When the H_i–F_O pair in HfSiO4 (I41/amd, #141) (charge +1, spin 1/2, about C1 symmetry, nucleus: O with 1 Si at 1.61 Å and 2 Hf at 2.15 to 2.25 Å, 2.06 Å from the atom with the most spin) is calculated with r²SCAN on HSE06 geometries (remark: this charge is never the stable one), the nuclear quadrupole coupling constant of ¹⁷O is -2.83 MHz and the site spin magnetisation (Voronoi-cell integration) is 0.085 electrons.

We ran HSE06 hybrid DFT on oxygen vacancy near the HfO2/Ge(001) interface (0.4 Å into the amorphous HfO2 from interface 1, the upper (001) face of Ge against HfO2, at a site bonded to 2 Ge + 1 Hf) (remark: one site in one model; one charge is only metastable; this method missed its lab check) and found that its thermodynamic charge-state transition energy (0/-2) from the top of the germanium valence band is 0.81 eV, its Ec − E(0/-2), Ge is -0.14 eV, its thermodynamic charge-state transition energy (0/-2) measured from the valence band top of amorphous HfO2 is 2.70 eV and its separation between the amorphous HfO2 conduction-band edge and the 0/-2 trap level, EC − Et is 2.86 eV.